First-principles data

HSE06 ΔSCF on r²SCAN+rVV10 geometries predicts that a surface Zn atom (bonded to 3 F and O, and to Cl of the adsorbate; 1.4 Å below the adsorbate-free surface's top heavy atom) beside reacted AlCl3 (split into AlCl2 (on F and O) and Cl (on Zn)) on fluorinated wurtzite ZnO(10-10) with 11.9 F per nm² (coverage 0.75 per nm²) (remark: its lab check passed, but had no case like this; the surface is metastable, as it has a lower form; its calibration, in a metal, may not carry over; other products may be lower) has a core-level Zn 2p3/2 binding energy (from the vacuum level of the adsorbate-free surface, calibrated to one measured line) of 1028.87 eV.